First-principles data

Pb(SeO$_{3}$)$_{2}$ in P2$_{1}$/c, no. 14 | DFT (r2SCAN) | formation energy: -0.84 eV/atom